First-principles data

| compound | system | method | remark | core-level Ir 4f7/2 binding energy (from the Fermi level, calibrated to one measured line) [eV] | core-level Ir 4f7/2 binding-energy shift (relative to the substrate's own line) [eV] |
|---|---|---|---|---|---|
| bare Ir(111) slab | surface Ir atom (bonded to 9 Ir, and to Si of the adsorbate; 0.1 Å above the adsorbate-free surface's top heavy atom) beside intact adsorbed SiH3, adsorbed at an areal density of 0.98/nm² | RPBE ΔSCF on r2SCAN+rVV10 geometries | its lab check passed, but had no case like this; at best metastable, as a reacted form is lower | 60.41 | -0.40 |